pristine rutile SnO<sub>2</sub>(110) after substitution of 2 Br for each of 7.0 O/nm² (lateral cell area of 1.29 nm²) was studied in r2SCAN+rVV10 (remark: a rebuilt layer, which a real surface needn't reach; sensitive to the slab's thickness), where its mean q<sub>Bader</sub>(Sn) before modification, lifted surface Sn bonded to 3 added Br atoms equals 2.56 e, its mean Bader charge after the modification, lifted surface Sn bonded to 3 Br of the added atoms equals 2.00 e, its initial mean length of the Sn–O back bonds that survive modification, for surface Sn that ends up lifted and bonded to 3 added Br equals 2.080 Å and its Sn–O bond length following modification, averaged over the intact back bonds of raised surface Sn bonded to 3 added Br equals 2.024 Å. initially bare a-InGaZnO<sub>4</sub> with 12.0 HBr adsorbed per nm² (lateral cell area of 1.16 nm²) was studied in r2SCAN+rVV10 (remark: a rebuilt layer, which a real surface needn't reach; one patch of a glass that a learned potential made), where its mean q<sub>Bader</sub>(Ga) before modification, lifted surface Ga bonded to 1 added Br atoms equals 1.89 e, its mean Bader charge after the modification, lifted surface Ga bonded to 1 Br of the added atoms equals 1.81 e, its initial mean length of the Ga–O back bonds that survive modification, for surface Ga that ends up lifted and bonded to 1 added Br equals 1.867 Å and its Ga–O bond length following modification, averaged over the intact back bonds of raised surface Ga bonded to 1 added Br equals 1.876 Å.